DFT results

According to r²SCAN, a Si_Al center (site 1 of 2) in Al2TiO5 (Cmc21, orthorhombic) (1 in every 12 substituted) has a total spin magnetic moment of the cell of 1 μB and a largest atomic spin magnetic moment of 0.516 μB.
According to vdW-DF, a V_Cl (q = 0) center in K2PdF3Cl (Amm2, orthorhombic) (28-atom host supercell) has a total spin magnetic moment of the cell of 1 μB and a largest atomic spin magnetic moment of 0.769 μB.
According to r²SCAN, a Ga_C center in Sc2C3N6 (R-3c, rhombohedral) (1 in every 12 substituted) has a total spin magnetic moment of the cell of 1 μB and a largest atomic spin magnetic moment of 0.297 μB.
According to BEEF-vdW, a Li_i (q = 0) center in VSn4S5Se5 (P3m1, trigonal) (45-atom host supercell) (remark: doubtful: the cells may differ in a second way, such as a distortion that only some of them made, so their differences needn't come from the stated change) has a total spin magnetic moment of the cell of 3.358 μB and a largest atomic spin magnetic moment of 1.618 μB.
According to r²SCAN, a V_Th (q = 0) center in ThCoSb (F-43m, cubic) (48-atom host supercell) has a total spin magnetic moment of the cell of 4 μB and a largest atomic spin magnetic moment of 1.290 μB.
At the TASK level, Mg substituting for Na (site 1 of 2) in KNa2LaCl6 (R3) (1 in 6) shows a total spin magnetic moment of the cell of 0.937 μB and a largest atomic spin magnetic moment of 0.466 μB.
According to r2SCAN+rVV10, a Pb_P center (4-fold site) in MgP4 (P-1, triclinic) (1 in every 24 substituted) has a total spin magnetic moment of the cell of 0.999 μB and a largest atomic spin magnetic moment of 0.180 μB.
According to r2SCAN+rVV10, a Mn_i (q = 0) center in Rb2Mn3Se4 (Ibam, orthorhombic) (36-atom host supercell) (remark: not the ground state) has a total spin magnetic moment of the cell of 63 μB and a largest atomic spin magnetic moment of 4.498 μB.